First-principles data

Q: What does r²SCAN give for YAu3Zn9 in C2/m?
A: The Y 4d orbital occupancy per atom is 2.7, the E_F-referenced center of mass of the occupied Y 4d partial DOS is -2.13 eV, the Au 5d orbital occupancy per atom is 9.7, the E_F-referenced center of mass of the occupied Au 5d partial DOS is -5.35 eV, the Zn 3d orbital occupancy per atom is 10 and the E_F-referenced center of mass of the occupied Zn 3d partial DOS is -7.62 eV.

Q: What does r²SCAN give for the Nb-Au-Bi compound NbAuBi in #139?
A: The maximum ρλ over the transport axes is 43.4 ×10⁻¹⁶ Ω m².

Task: estimate the r²SCAN result for the Ta-Nb-Au compound Ta₈Nb₂Au in #12.
Answer: CIELAB lightness 80, color coordinate a* 2, CIELAB b* 8 and C*_ab 8

Q: What does r²SCAN+rVV10 shifted to the HSE06 gap give for cesium potassium palladium chloride (CsKPdCl₆) in #149?
A: The direct absorption edge (α = 1 μm⁻¹) is 3.01 eV, the computed absorption onset relative to the band gap is 0.12 eV, the direct absorption edge (α = 10 μm⁻¹) is 3.30 eV, the direct absorption coefficient at 589 nm is 0.00 per μm and the ideal solar cell efficiency for a 0.5 μm thick absorber with direct absorption only is 4.5 %.

Task: estimate the r²SCAN+rVV10 result for the Ba-Bi compound Ba₃Bi₄ in #63.
Answer: elastic constant C44 16.8 GPa, elastic constant C55 21.8 GPa and elastic constant C66 17.4 GPa

Task: estimate the r²SCAN result for scandium manganese phosphide (ScMn₄P₂) in #136.
Answer: density of states at the Fermi level 0.52 per eV per atom

Q: What does r²SCAN+U give for Ba2CaFeO6 in Fm-3m?
A: The shortest Fe–O bond length is 1.85 Å, the shortest Ca–O bond length is 2.27 Å and the shortest Ba–O bond length is 2.92 Å.

Task: estimate the r²SCAN result for PdBiSb in P213.
Answer: average partial charge on palladium by Bader partitioning -0.53 e, average partial charge on bismuth by Bader partitioning 0.35 e and average partial charge on antimony by Bader partitioning 0.18 e

Q: What does r²SCAN+rVV10 give for Ti₂AsSe₆ in #12?
A: The heat of formation is -0.9 eV per atom.

Task: estimate the r²SCAN result for CaCu2GaGe in Imm2.
Answer: CIELAB lightness 75, color coordinate a* 0.00, CIELAB b* -4 and C*_ab 4

Q: What does r²SCAN give for indium hafnium ruthenium oxide (InHfRuO₆) in #102?
A: The average partial charge on indium by Bader partitioning is 2.02 e, the average partial charge on hafnium by Bader partitioning is 2.74 e, the average partial charge on ruthenium by Bader partitioning is 2.22 e and the average partial charge on oxygen by Bader partitioning is -1.16 e.

Task: estimate the r²SCAN result for the V-Co compound V₁₁Co in #71.
Answer: computed energy band gap 0.0 eV